Computed values

orthorhombic MnFe5Al6 in Cmmm, (010) facet, d_slab = 6.1 Å; HSEsol; DOS near E_F (about ±0.2 eV): 0.232 states/eV per atom; spin polarization ratio near the Fermi energy: 17.62 %; largest on-site spin moment: 3.639 Bohr magnetons
monoclinic ruthenium(IV) oxide in C2/m, (001) facet, d_slab = 10.8 Å; DFT (LDA); DOS near E_F (about ±0.2 eV): 0.639 states/eV per atom